Computed values

PbZrO3 (space group Pbam), interstitial Mn by r2SCAN meta-GGA -> nearest-neighbour distance dNN of Mn (neighbour: O), charge +4 1.86 Å, nearest-neighbour distance dNN of Mn (neighbour: O), charge +3 1.88 Å, nearest-neighbour distance dNN of Mn (neighbour: O), charge +2 1.89 Å, nearest-neighbour distance dNN of Mn (neighbour: O), charge +1 1.97 Å, nearest-neighbour distance dNN of Mn (neighbour: O), charge 0 2.00 Å, nearest-neighbour distance dNN of Mn (neighbour: O), charge -1 2.09 Å
zircon (ZrSiO4), Mn_i defect by r2SCAN meta-GGA -> nearest-neighbour distance dNN of Mn (neighbour: O), charge +4 1.86 Å, nearest-neighbour distance dNN of Mn (neighbour: O), charge +3 1.85 Å, nearest-neighbour distance dNN of Mn (neighbour: O), charge +2 1.97 Å, nearest-neighbour distance dNN of Mn (neighbour: O), charge +1 2.00 Å, nearest-neighbour distance dNN of Mn (neighbour: O), charge 0 2.04 Å, nearest-neighbour distance dNN of Mn (neighbour: O), charge -3 2.00 Å
rhombohedral AlLaO3 (space group #167), Mn_Al defect by DD-RSH-CAM (remark: this charge state isn't settled) -> nearest-neighbour distance dNN of Mn (neighbour: O), charge +4 1.87 Å, off-center displacement of Mn (charge state +4) 0.01 Å, nearest-neighbour distance dNN of Mn (neighbour: O), charge +1 1.87 Å, off-center displacement of Mn (charge state +1) 0.00 Å, nearest-neighbour distance dNN of Mn (neighbour: O), charge 0 1.89 Å, off-center displacement of Mn (charge state 0) 0.00 Å